First-principles data

Mg<sub>2</sub>AgIn<sub>8</sub> [#123]
functional: r2SCAN
unscreened Drude plasma energy: 7.64 eV
smallest principal Drude plasma energy ħω_p: 7.26 eV
lowest plasmon energy ħω_pl: 11.00 eV
−Re(ε)/Im(ε) at a wavelength of 633 nm: 2.1
solar absorptance of an opaque sample: 13 %
light transmittance τ<sub>v</sub> of a 10 nm layer: 15 %

lautite (CuAsS) [#62]
functional: r2SCAN
R at λ = 450 nm: 38 %
R at λ = 550 nm: 39 %
R at λ = 633 nm: 35 %
R at λ = 650 nm: 35 %

PbAl<sub>2</sub>Cl<sub>8</sub> [#15]
functional: r2SCAN+rVV10
density of states effective mass for electrons: 3.7 m₀
effective density of states at the conduction band edge at 300 K: 1.8e+20 cm^-3
energy separation to the next conduction band: 0.00 eV
m<sub>h</sub>: 5.6 m₀
valence-band density-of-states effective mass: 5.7 m₀
effective valence band density of states (300 K): 3.4e+20 cm^-3

PdAu<sub>3</sub>Ga<sub>3</sub> [#12]
functional: r2SCAN
average Bader volume of Pd: 17.0 Å^3
average Bader volume of Au: 22.3 Å^3
average Bader volume of Ga: 14.7 Å^3

wurtzite-stannite Ag<sub>2</sub>HgSnS<sub>4</sub>, Sn-119 Moessbauer spectrometry
functional: r2SCAN+rVV10
Sn IS vs. CaSnO<sub>3</sub> or SnO<sub>2</sub>: 1.42 mm/s
ΔE<sub>Q</sub>(Sn): -0.11 mm/s
tin electric field gradient (V<sub>zz</sub>): 1.24 ×10²¹ V/m²
tin electric field gradient (EFG) asymmetry parameter: 0.43

MnFeB [#63]
functional: r2SCAN
electron occupation of the 3d subshell per manganese atom: 5.8
Mn 3d-band center vs. E<sub>F</sub> (occupied states): -2.34 eV
electron occupation of the 3d subshell per iron atom: 6.7
Fe 3d-band center vs. E<sub>F</sub> (occupied states): -2.39 eV
electron occupation of the 2p subshell per boron atom: 2.7
B 2p-band center vs. E<sub>F</sub> (occupied states): -5.22 eV

LaW<sub>9</sub>O<sub>28</sub> [#183]
functional: r2SCAN+U
ΔH<sub>f</sub>: -2.27 eV atom⁻¹

Y3ScSn2 [Ibam]
functional: r2SCAN
scandium electric field gradient (V<sub>zz</sub>): -1.84 ×10²¹ V/m²
scandium electric field gradient (EFG) asymmetry parameter: 0.51
unsigned quadrupole coupling constant (QCC) of Sc: 9.81 MHz
highest-frequency Sc NQR line: 2.05 MHz
tin electric field gradient (V<sub>zz</sub>): 2.70 ×10²¹ V/m²
tin electric field gradient (EFG) asymmetry parameter: 0.22

CaAs<sub>2</sub> [#63]
functional: r2SCAN
electron occupation of the 4s subshell per arsenic atom: 1.8
As 4s-band center vs. E<sub>F</sub> (occupied states): -10.84 eV
electron occupation of the 4p subshell per arsenic atom: 3.8
As 4p-band center vs. E<sub>F</sub> (occupied states): -3.06 eV

Ba<sub>3</sub>Mg<sub>7</sub>Zn<sub>4</sub> [#12]
functional: r2SCAN
R at λ = 450 nm: 61 %
R at λ = 550 nm: 65 %
R at λ = 633 nm: 69 %
R at λ = 650 nm: 69 %

Ni<sub>5</sub>Ru [#65]
functional: r2SCAN
Re(ε) at 633 nm: -14
imaginary relative permittivity (2nk) at 633 nm: 30

Cs3Ce2ZrS6 [C2/m]
functional: HSE06
computed E<sub>g</sub>^dir: 0.48 eV

TiF<sub>4</sub> [#15]
functional: r2SCAN+rVV10
modulus of elasticity in shear: 12.4 GPa
modulus of elasticity: 30.8 GPa
negative ratio of transverse to axial strain: 0.24
mass density: 3.20 g cm⁻³
K: 18.5 GPa
universal anisotropy index (5G_V/G<sub>R</sub> + K<sub>V</sub>/K<sub>R</sub> − 6): 2.0
lab value: TiF4 (Pnma): density 2.798 g/cm³ (293.7 K)

Y<sub>3</sub>P<sub>2</sub>S [#164]
functional: r2SCAN
unscreened Drude plasma energy: 4.14 eV
smallest principal Drude plasma energy ħω_p: 3.48 eV
lowest plasmon energy ħω_pl: 1.49 eV
transparency bandwidth above the plasmon resonance: 0.43 eV
solar absorptance of an opaque sample: 57 %
light transmittance τ<sub>v</sub> of a 10 nm layer: 65 %

Cs3Be2PaO6 [P-3m1]
functional: r2SCAN
modulus of elasticity in shear: 24.9 GPa
modulus of elasticity: 64.3 GPa
negative ratio of transverse to axial strain: 0.29
mass density: 5.53 g cm⁻³
K: 44.0 GPa
universal anisotropy index (5G_V/G<sub>R</sub> + K<sub>V</sub>/K<sub>R</sub> − 6): 4.6

CaPd<sub>2</sub>Al<sub>5</sub> [#71]
functional: r2SCAN
R at λ = 450 nm: 59 %
R at λ = 550 nm: 54 %
R at λ = 633 nm: 58 %
R at λ = 650 nm: 59 %

Rb<sub>3</sub>La<sub>2</sub>DySe<sub>6</sub> [#12]
functional: r2SCAN+rVV10
a-axis hole effective mass: 0.74 m₀
m<sub>h</sub>* along b: 0.74 m₀
out-of-plane hole effective mass (⊥ ab): 3.6 m₀

Zr<sub>3</sub>TaSi<sub>2</sub> [#42]
functional: r2SCAN
computed band gap including spin-orbit coupling: 0.00 eV

Pd<sub>6</sub>BiSb [#123]
functional: r2SCAN
bismuth electric field gradient (V<sub>zz</sub>): 3.01 ×10²¹ V/m²
bismuth electric field gradient (EFG) asymmetry parameter: 0.00
unsigned quadrupole coupling constant (QCC) of Bi: 30.8 MHz
highest-frequency Bi NQR line: 5.13 MHz
antimony electric field gradient (V<sub>zz</sub>): -1.58 ×10²¹ V/m²
antimony electric field gradient (EFG) asymmetry parameter: 0.00

MgNbIrCu [F-43m]
functional: r2SCAN
elastic stiffness C11: 204 GPa
elastic stiffness C12: 163 GPa
elastic stiffness C44: 78.9 GPa

Na<sub>2</sub>MgPb [#194]
functional: r2SCAN
average partial charge on sodium by Bader partitioning: 0.77 e
average partial charge on magnesium by Bader partitioning: 1.23 e
average partial charge on lead by Bader partitioning: -2.77 e

C<sub>28</sub>H<sub>22</sub>Ag<sub>2</sub>Cl<sub>2</sub>O<sub>8</sub> [#2]
functional: r2SCAN+rVV10
m<sub>e</sub>* at 3° from [011]: 3.3 m₀
m<sub>e</sub>* (22° from [100]): 15 m₀
m<sub>e</sub>* at 17° from [11−1]: 39 m₀

Cu<sub>2</sub>MnS<sub>3</sub> [#12]
functional: r2SCAN
free-carrier plasma frequency: 2.10 eV
Fermi velocity v<sub>F</sub> (rms): 2.67 ×10⁵ m/s
bulk resistivity × electron mean free path: 31.9 ×10⁻¹⁶ Ω m²
minimum plasma frequency: 1.37 eV
maximum plasma frequency: 2.70 eV
ρλ product along the best axis: 20.1 ×10⁻¹⁶ Ω m²

MgCu6Al8 [R-3]
functional: r2SCAN
magnesium electric field gradient (V<sub>zz</sub>): 2.56 ×10²¹ V/m²
magnesium electric field gradient (EFG) asymmetry parameter: 0.00
unsigned quadrupole coupling constant (QCC) of Mg: 12.3 MHz
highest-frequency Mg NQR line: 3.69 MHz
copper electric field gradient (V<sub>zz</sub>): -0.46 ×10²¹ V/m²
copper electric field gradient (EFG) asymmetry parameter: 0.66